First-principles data

β-Si3N4(0001) with 6.0 NH2 and 6.0 NH per nm², reaction N-H* + SiH2Me2 → N-SiHMe2* + H2 (first ligand exchange), 1.50 nm² cell by r2SCAN+rVV10 → H···H distance at the TS (bond formation) 1.33 angstrom, TS bond length of the new Si-N bond 1.84 angstrom, TS bond length of the scissile N-H bond 1.12 angstrom, TS bond length of the scissile Si-H bond 2.13 angstrom, lower limit of the transition-state imaginary vibrational frequency 614 cm^-1
otherwise uncovered GaP(110), reaction AsH2* + H* → AsH* + H2(g) (elimination from an adsorbed fragment; the group's H leaves with the other site's H) at two bonded surface atoms (Ga-AsH2 and P-H), 1.25 nm² surface cell by r2SCAN+rVV10 → H···H distance at the TS (bond formation) 0.89 angstrom, TS bond length of the scissile As-H bond 1.88 angstrom, TS bond length of the scissile P-H bond 1.98 angstrom, lower limit of the transition-state imaginary vibrational frequency 327 cm^-1